Na2ZrGe2O7 [P-1] by HSE06 → theoretical band gap 5.68 eV